{"compound": "hexagonal Cd(0001)/triclinic CaGe2O5(10-1) interface", "method": "r²SCAN+rVV10 with HSE06 band edges", "remark": "this method failed a lab check: a barrier's change between two metals on one substrate", "Φ_Bn [eV]": 2.09, "Φ_Bp [eV]": 2.58}
{"compound": "cubic CdO(100)/cubic Ca2Ta2O7(100) junction", "method": "r²SCAN+rVV10", "shortest interatomic distance across the interface [Å]": 2.02, "potential step due to the interface dipole [eV]": -1.04}